At the PBEsol level, orthorhombic In₅AlN₃Sb₃ (#38) shows a formation energy of 0.32 eV per atom.
According to r2SCAN+rVV10, rhombohedral Sb₂Se₂S (#160) has an elastic constant C13 of 20.08 GPa, an elastic constant C33 of 39.27 GPa, an elastic constant C44 of 19.68 GPa and a Poisson's ratio (Hill average) of 0.250.
According to SevenNet-l3i5 (machine-learned potential), tetragonal CrIr₂Ni₉ (#123) has a shear modulus (Hill average) of 89.43 GPa, a Young's modulus (Hill average) of 237.8 GPa, an elastic constant C11 of 309.6 GPa, an elastic constant C12 of 190.8 GPa, an elastic constant C13 of 197.7 GPa and an elastic constant C33 of 298.9 GPa.
According to HISS, LuGaSn2 (P4/nmm) has a bulk modulus of 66 GPa.
According to HSE06, triclinic CdMgZn₃O₅ (#1) (-1.2% strain applied along the [010] axis) has a volume of 12.7 Å³ per atom.
At the LDA level, monoclinic ordered ZnS₀.₅Se₀.₅ (#8) (+1% strain applied along the [100] axis) shows a hole mass (harmonic mean over directions) of 0.349 m_e.
According to MACE-MPA-0 (machine-learned potential), monoclinic Lu₆As₂Sb₃Bi (#12) has a volume of 26.7 Å³ per atom.
At the PET-OMAD-S (machine-learned potential) level, hexagonal Ba₂In (#189) shows an elastic constant C44 of 11.38 GPa, a Poisson's ratio (Hill average) of 0.358, a longitudinal speed of sound in a polycrystal of 2.182 km/s, a transverse speed of sound in a polycrystal of 1.026 km/s and an elastic Debye temperature of 97.77 K.
At the PET-OMat-S (machine-learned potential) level, orthorhombic Tl₂Al₃P₃S₃ (#25) (remark: without LO-TO splitting) shows a highest zone-center phonon frequency of 435 cm⁻¹.
At the LDA level, tetragonal KBe₄As₃ (#123) shows an elastic constant C33 of 79.55 GPa, an elastic constant C44 of 24.68 GPa, a Poisson's ratio (Hill average) of 0.241, a longitudinal speed of sound in a polycrystal of 5.061 km/s, a transverse speed of sound in a polycrystal of 2.956 km/s and an elastic Debye temperature of 384.2 K.
According to r2SCAN, D019 V₃Sn has a density of states within about 0.2 eV of the Fermi level of 1.162 states/eV per atom.
According to r2SCAN, hexagonal ZrNi₇ (#187) has a transverse speed of sound in a polycrystal of 2.549 km/s and an elastic Debye temperature of 376.6 K.
According to PET-OMat-S (machine-learned potential), trigonal Ti₂MoS₂Se₄ (#156) (remark: doubtful: it includes the strain energy of another functional's geometry) has a formation energy of -0.91 eV per atom.
At the r2SCAN level, cubic Ba₂IrO₆ (#225) (under biaxial strain of +3% in the (110) plane) shows a density of 6.627 g/cm³, a mean distance to the nearest neighbour of 2.080 Å and a strain normal to the (110) plane of -2.504 %.
According to PBEsol+DMFT, tetragonal Mn₄Al₃ (#139) has a largest lasting moment of a d shell in the paramagnet of 0.439 μB, a largest instantaneous moment of a d shell of 2.074 μB and a mass enhancement of the quasiparticles of 1.515.
At the PBEsol level, trigonal RbLiZrF₆ (#149) shows a volume of 17.1 Å³ per atom.